When the point defect Ta$_{Mo}^{0}$ (site 1 of 4) in Mo15 Ta1 (Pm-3m, no. 221) (tantalum-rich, 32 atoms/cell) is calculated with PET-MAD-S 1.6 (machine-learned potential), the E$_f$ is -0.5 eV.